Simulation summary

RPBE ΔSCF on r²SCAN+rVV10 geometries gives a surface Mo atom (bonded to H and 10 Mo; level with the adsorbate-free surface's top heavy atom; one of 2 alike) beside reacted SiH2(NEt2)2 (split into C8H21N2Si (on Mo) and H (on Mo)) on bare (110)-oriented molybdenum surface (surface coverage 0.65 nm⁻²) (remark: its lab check passed, but had no case like this; other products may be lower) a core-level Mo 3d5/2 binding energy (from the Fermi level, calibrated to one measured line) of 227.66 eV and a core-level Mo 3d5/2 binding-energy shift (relative to the substrate's own line) of -0.24 eV. HSE06 ΔSCF on r²SCAN+rVV10 geometries gives a Mo atom (bonded to 6 C) of intact adsorbed Mo(CO)6 on clean m-HfO2(001) (surface coverage 0.95 nm⁻²) (remark: its lab check passed, but had no case like this; the surface is metastable, as it has a lower form; its calibration, in a metal, may not carry over; a bond of the surface opens; less sure for a transition metal in a compound) a core-level Mo 3d5/2 binding energy (from the vacuum level of the adsorbate-free surface, calibrated to one measured line) of 233.41 eV. RPBE ΔSCF on r²SCAN+rVV10 geometries predicts that a Mo atom (in C5MoO5; bonded to 5 C, and to O of the surface) of reacted Mo(CO)6 (split into C5MoO5 (on O) and CO (on W)) on (110) surface of tungsten with a 2×1 superstructure of oxygen in threefold hollows at half-monolayer coverage (surface coverage 0.88 nm⁻²) (remark: its lab check passed, but had no case like this; its calibration, in a metal, may not carry over; other products may be lower; less sure for a transition metal in a compound) has a core-level Mo 3d5/2 binding energy (from the Fermi level, calibrated to one measured line) of 228.11 eV. PBEsol ΔSCF on r²SCAN+rVV10 geometries predicts that a Mo atom (in Cl3Mo; bonded to 3 Cl, and to 2 Si and 2 Ti of the surface) of reacted MoCl5 (split into Cl3Mo (on Si and Ti) and 2 × Cl (on Ti)) on bare C54-TiSi2(001) (coverage 0.64 per nm²) (remark: its lab check passed, but had no case like this; the thin slab distorts; the surface is metastable, as it has a lower form; may be in another magnetic state; its calibration, in a metal, may not carry over; other products may be lower; about the mean of a spin-split line; less sure for a transition metal in a compound) has a core-level Mo 3d5/2 binding energy (from the Fermi level, calibrated to one measured line) of 227.64 eV.